Calculated properties

Calculations on Ti3NiC(011) (space group Cmcm) (no spin) with r²SCAN yield a surface energy γ of 2.17 J/m². Calculations on Rb4OI2 (space group I4/mmm) with HSE yield a computed energy gap of 1.99 eV.